Q: What does DFT (PBEsol) give for wurtzite-structure ZnO with an overall cation-site Mg fraction of 50% and the dopants filling adjacent cation layers along c in turn (relaxed lattice, Zn24Mg24O48 simulation cell, single ferroelectric domain) (remark: not checked against measurements)?
A: The e33 is 1.52 C m⁻², the e31 is -0.62 C m⁻², the e15 is -0.45 C m⁻² and the e31,f piezoelectric coefficient of a substrate-clamped film is -1.48 C m⁻².

Task: estimate the r2SCAN meta-GGA result for lutetium-doped wurtzite AlN (33.3% of cation sites) ((0001) film, biaxial strain ε = -1%, one Al32Lu16N48 quasirandom cell, no domain walls) (remark: not checked against measurements).
Answer: e33 1.81 C m⁻², e31 -0.72 C m⁻², e15 -0.37 C m⁻² and e31,f piezoelectric coefficient of a substrate-clamped film -1.65 C m⁻²

Q: What does DFT (PBEsol) give for wurtzite GaN with Mg on 16.7% of the cation sites and Hf on 16.7% of the cation sites ((0001) film at -2% biaxial strain, one quasi-random Ga32Mg8Hf8N48 cell, single domain) (remark: not checked against measurements)?
A: The e33 is 1.02 C m⁻², the e31 is -0.62 C m⁻², the e15 is -0.40 C m⁻² and the e31,f piezoelectric coefficient of a substrate-clamped film is -1.03 C m⁻².

Q: What does DFT (PBEsol) give for Hf0.5Zr0.5O2 (polar orthorhombic Pca2₁) doped with Al on 6.25% of the cation sublattice and charge-balanced by vacancies on 1.56% of O sites (ε_biax = 0%, (111) film, one Hf15Zr15Al2O63 SQS, monodomain, axes: 1 long, 3 along P (P = 0 in fluorite)) (remark: not checked against measurements)?
A: The e33 is -1.47 C m⁻², the e31 is -1.71 C m⁻², the e32 is -1.70 C m⁻², the e15 is -0.34 C m⁻² and the e24 is 0.96 C m⁻².